PET-OMat-S (machine-learned potential) run on half-Heusler MnCoTe, uniaxial strain ∥ [111]: +3%, transverse dimensions constant finished: lowest optical-branch frequency at the BZ center (negative for an imaginary mode) = 162.6 1/cm